First-principles data

PBEsol predicts that Sr3GeO (Imma) (remark: doubtful: the gap is so narrow that the bands may be crossed or inverted) has a calculated band-gap energy of 0.11 eV.
HSE06 gives Ga4N3P (R3m) a calculated band-gap energy of 0.00 eV.
optB86b-vdW predicts that the (0001) surface of Ti4Co3 (P63/m) (10.5 Å film) has a calculated band-gap energy of 0.00 eV.
HSE06 predicts that Pd2CuSn4 (C2/m) has a calculated band-gap energy of 0.00 eV.